First-principles data

When rhombohedral ScBi₂GaO₆ (R3) (-1% uniaxial deformation along [0001]) is calculated with GGA-PBEsol, the ⟨ε_⊥⟩ is 0.170 %.
We ran r2SCAN meta-GGA on trigonal NbMoN₂ (P3̄m1) (-1.5% uniaxial deformation along [0001]) and found that its ⟨ε_⊥⟩ is 0.403 %.
When hexagonal ordered Ta₀.₅Nb₀.₅N (P6̄) (+3% uniaxial deformation along [0001]) is calculated with GGA-PBEsol, the ⟨ε_⊥⟩ is -0.677 %.
We ran r2SCAN meta-GGA on rhombohedral ZrTa₄C₅ (R3̄m) (+1.6% uniaxial deformation along [0001]) and found that its ⟨ε_⊥⟩ is -0.417 %.
We ran GGA-PBEsol on rhombohedral W₂Si₃C₅ (R3m) (+2% uniaxial deformation along [0001]) and found that its ⟨ε_⊥⟩ is -0.468 %.
When hexagonal Ta₂VN₃ (P6̄) (+1.6% uniaxial deformation along [11̄00]) is calculated with GGA-PBEsol, the ⟨ε_⊥⟩ is -0.418 %.
When trigonal Se (P3₂21) (-1.5% uniaxial deformation along [112̄0]) is calculated with PBE+D3(BJ), the ⟨ε_⊥⟩ is 0.346 %.
We ran GGA-PBE on tetragonal YSc₂InN₄ (I4/mmm) (-1.5% uniaxial deformation along [110]) and found that its ⟨ε_⊥⟩ is 0.338 %.
We ran GGA-PBEsol on rhombohedral Sb₂B₃N₅ (R3m) (+1% uniaxial deformation along [0001]) and found that its ⟨ε_⊥⟩ is -0.029 %.
We ran GGA-PBEsol on tetragonal TiHfCN (P4/mmm) (+1.6% uniaxial deformation along [001]) and found that its ⟨ε_⊥⟩ is -0.271 %.
We ran PBE+D3(BJ) on trigonal SnReS₂Se₂ (P3m1) (-2% uniaxial deformation along [112̄0]) and found that its ⟨ε_⊥⟩ is 0.829 %.
When rhombohedral ScAlO₃ (R3c) (-2.4% uniaxial deformation along [0001]) is calculated with GGA-PBEsol, the ⟨ε_⊥⟩ is 0.434 %.
We ran PBE+D3(BJ) on trigonal MoVS₂Te₂ (P3m1) (-0.75% uniaxial deformation along [11̄00]) and found that its ⟨ε_⊥⟩ is 0.158 %.
When tetragonal RuIn₃ (P4₂/mnm) (-1.5% uniaxial deformation along [001]) is calculated with r2SCAN meta-GGA, the ⟨ε_⊥⟩ is 0.466 %.
We ran DFT-LDA on hexagonal ordered NaMg₀.₅Cd₀.₅ (P6₃/mmc) (+4.5% uniaxial deformation along [11̄00]) and found that its ⟨ε_⊥⟩ is -1.676 %.
We ran GGA-PBEsol on 2H delafossite CuInO₂ (+1% uniaxial deformation along [0001]) and found that its ⟨ε_⊥⟩ is -0.415 %.